{"formula": "Zn8Se7S", "sg": "F-43m, cubic", "case": "carriers: both", "xc": "HSE06 with spin-orbit coupling where it matters, averaged at 300 K, over all directions", "average effective mass of holes with the HSE06 hybrid functional [m0]": 0.69}
{"formula": "VWNi2 intermetallic", "sg": "Pm, monoclinic", "xc": "r2SCAN", "mean atomic volume [A^3/atom]": 12.4}
{"formula": "Th2MnCN2", "sg": "Immm, orthorhombic", "xc": "r2SCAN", "largest atomic magnetic moment [μ_B]": 2.55, "saturation magnetization [T]": 0.00, "unsigned degree of spin polarisation at E_F [%]": 0.00, "energetic preference for ferromagnetism over the lowest-lying alternative ordering [meV per magnetic atom]": -235}
{"formula": "bismuth scandium oxide (BiSc3O6)", "sg": "Pcca, orthorhombic", "xc": "r2SCAN+rVV10", "calculated band-gap energy [eV]": 2.68}